{"compound": "LiSbSe2", "system": "2D form, biaxial in-plane strain ε = +2%", "method": "LDA", "ionization energy [eV]": 5.13}
{"compound": "InS", "system": "sheet", "method": "PW91+SOC", "ionization energy [eV]": 5.78}
{"compound": "In2Ga2SSe3", "system": "2D form, biaxial in-plane strain ε = +0.75%", "method": "PBE", "remark": "doubtful", "ionization energy [eV]": 5.92}
{"compound": "PbPTe3", "system": "2D form", "method": "r2SCAN", "ionization energy [eV]": 5.39}
{"compound": "SnO (tin(II) oxide)", "system": "2D form, biaxial in-plane strain ε = -0.5%", "method": "LDA", "ionization energy [eV]": 5.64}
{"compound": "CaCdCl4", "system": "2D form", "method": "PW91", "ionization energy [eV]": 8.10}
{"compound": "W2Se3S", "system": "2D form, biaxial in-plane strain ε = -2%", "method": "PBE", "ionization energy [eV]": 5.13}
{"compound": "InSe", "system": "sheet, +1.6% uniaxial strain in its plane, at right angles to a shortest lattice vector", "method": "PBEsol", "ionization energy [eV]": 5.97}
{"compound": "PbSeO3", "system": "sheet", "method": "TPSS", "ionization energy [eV]": 6.32}
{"compound": "NbSeI2", "system": "2D form, biaxial in-plane strain ε = -2.4%", "method": "PBEsol", "ionization energy [eV]": 5.10}
{"compound": "W2SeTe3", "system": "2D form", "method": "LDA", "remark": "doubtful", "ionization energy [eV]": 5.18}
{"compound": "HfSe2 (hafnium(IV) selenide)", "system": "2D form, uniaxial strain of +1.6% in the sheet plane, transverse to the shortest primitive vector", "method": "PBEsol", "ionization energy [eV]": 5.47}
{"compound": "SrBi2O4", "system": "sheet", "method": "LAK", "ionization energy [eV]": 4.91}
{"compound": "ZrSn3S8", "system": "2D form, biaxial in-plane strain ε = +1.2%", "method": "PBE", "ionization energy [eV]": 6.76}
{"compound": "TlBr (thallium monobromide)", "system": "2D form", "method": "PBEsol", "ionization energy [eV]": 5.27}
{"compound": "AsSbSTe2", "system": "sheet", "method": "PBE", "remark": "doubtful", "ionization energy [eV]": 5.86}
{"compound": "CrBr3 (chromic bromide)", "system": "2D form", "method": "optB86b-vdW", "ionization energy [eV]": 6.36}
{"compound": "SnHfS4", "system": "2D form, lattice fixed to that of SnPtS4", "method": "PBEsol", "ionization energy [eV]": 6.45}
{"compound": "WMoS2Se2", "system": "2D form, biaxial in-plane strain ε = -0.8%", "method": "PBEsol", "ionization energy [eV]": 5.48}
{"compound": "HgSnBr6", "system": "sheet", "method": "LDA+U", "ionization energy [eV]": 7.02}
{"compound": "HfZrSn4S12", "system": "2D form", "method": "PBE0@PBE", "ionization energy [eV]": 7.64}
{"compound": "ScSbSeTe2", "system": "2D form", "method": "PBE", "ionization energy [eV]": 5.22}
{"compound": "FeGaO2I2", "system": "2D form", "method": "PBEsol", "remark": "doubtful", "ionization energy [eV]": 5.29}
{"compound": "NiCl2 (nickelous chloride)", "system": "2D form, lattice fixed to that of ZnCl2", "method": "PBEsol", "ionization energy [eV]": 6.54}
{"compound": "WSeTe", "system": "2D form, biaxial in-plane strain ε = +4.8%", "method": "r2SCAN", "remark": "doubtful", "ionization energy [eV]": 5.38}
{"compound": "MoWS4", "system": "2D form", "method": "r2SCAN", "ionization energy [eV]": 5.99}
{"compound": "NaSbBr4", "system": "sheet, on the lattice of AgSbBr4", "method": "LDA", "ionization energy [eV]": 6.88}
{"compound": "GeSe (germanium(II) selenide)", "system": "2D form", "method": "PBEsol+SOC", "ionization energy [eV]": 4.30}
{"compound": "TiSn2S3Se3", "system": "2D form", "method": "HSEsol", "remark": "doubtful", "ionization energy [eV]": 6.66}
{"compound": "WTe2 (tungsten(IV) telluride)", "system": "2D form, biaxial in-plane strain ε = -1%", "method": "HSEsol", "remark": "doubtful: the step to a band edge, which was taken from another method's bands, may not hold here", "ionization energy [eV]": 5.07}
{"compound": "CrSBr (chromium thiobromide)", "system": "2D form, +2.4% in-plane uniaxial strain perpendicular to the shortest lattice vector, other dimensions fixed", "method": "PBEsol+U", "ionization energy [eV]": 6.49}
{"compound": "GeBi2Te4", "system": "2D form, biaxial in-plane strain ε = +1.6%", "method": "optB88-vdW", "remark": "doubtful", "ionization energy [eV]": 5.55}